{"formula": "LaPt2PdSi2", "sg": "No. 164", "xc": "r2SCAN meta-GGA", "ΔEf [eV atom⁻¹]": -1.02}
{"formula": "Be2HgZnSe4", "sg": "No. 8", "xc": "HSE06 hybrid DFT", "ΔEf [eV atom⁻¹]": -0.67}
{"formula": "KMgSbCl6", "sg": "No. 149", "xc": "SCAN", "ΔEf [eV atom⁻¹]": -1.67}
{"formula": "Sr4SnO6", "sg": "No. 167", "xc": "MACE-MPA-0 (machine-learned potential)", "ΔEf [eV atom⁻¹]": -2.64}